Calculated properties

Formula & Case & Theory & Remark & Difference of the Ge 2p binding energy from that of gaseous GeH4 (the solid's counted from the valence band maximum of Ge, and the gas's from the vacuum level) [eV] \\
\hline
GeO2 on Ge(001) & mean line of the regular Ge atoms inside the amorphous GeO2 in a stack & HSE06 ΔSCF & one small model of the interface; includes this model's interface dipole & -5.15 \\